| Compound | Symmetry | Theory | Volume-normalized absorption cross section of a small nanosphere in water (400–700 nm) [μm²/μm³] | Volume-normalized absorption cross section of a small nanosphere in water (700–1350 nm) [μm²/μm³] |
|---|---|---|---|---|
| Zn2Ga3Al6 | R-3m, No. 166 | r²SCAN | 2.5 | 0.69 |
| Cu4Au4Zn3 | Immm, No. 71 | r²SCAN | 27 | 1.2 |
| Ba3Zn2Ge3 | Cmcm, No. 63 | r²SCAN | 11 | 2.8 |
| EuGdSe2 | R-3m, No. 166 | r2SCAN+rVV10 | 21 | 20 |